First-principles data

r2SCAN+rVV10 run on a shorted capacitor of polar (Pca21) Hf0.5Zr0.5O2 (001) between N-ended VN(111) electrodes, 8 cation planes thick, ordered alloy, rock-salt VN strained to fit the film, abrupt single-domain model, polarization counted from cubic fluorite, at the interface that the polarization points away from (remark: not checked against measurements; an electrode reconstructed) finished: interfacial Zr–V contact density (Zr in the film, V in the electrode) = 5.0 per nm², shortest contact distance between film Zr and electrode V atoms = 2.93 Å, average Zr(film)–V(electrode) bond length = 3.47 Å, interfacial Hf–V contact density (Hf in the film, V in the electrode) = 3.8 per nm², shortest contact distance between film Hf and electrode V atoms = 3.51 Å, average Hf(film)–V(electrode) bond length = 3.65 Å